DFT results

When the (110) facet of cubic LiCaCoH6 (space group No. 216) (film thickness 7.1 Å) is calculated with vdW-DF-C09, the electron affinity is 2.90 eV.

We ran r²SCAN+D3(BJ)-ATM on the (010) surface of BaAgF5 (space group P-1) (13.5 Å film) and found that its electron affinity is 6.60 eV.

When the (001) surface of LaSe2 (space group P21/c) (12.6 Å film) is calculated with GGA-PBEsol, the electron affinity is 3.69 eV.

When the (100) surface of Ga3Al2As5 (space group I-4m2) (6.0 Å film) is calculated with TM, the electron affinity is 4.91 eV.

We ran r²SCAN on the (010) surface of α-RuP4 (space group P21/c) (11.6 Å film) and found that its electron affinity is 4.91 eV.

We ran GGA-PBEsol on the (010) facet of triclinic Mo2RuTe4 (space group No. 2) (film thickness 13.9 Å) and found that its electron affinity is 4.37 eV.

When the (11-20) facet of rhombohedral ordered Cd0.75Hg0.25S0.5Se0.5 (space group No. 160) (film thickness 4.2 Å) is calculated with HSE, the electron affinity is 3.67 eV.

We ran HSE06+D3(BJ) on a two-dimensional crystal of triclinic NbSe2IBr (space group No. 2) (4-layer stack) and found that its electron affinity is 3.85 eV.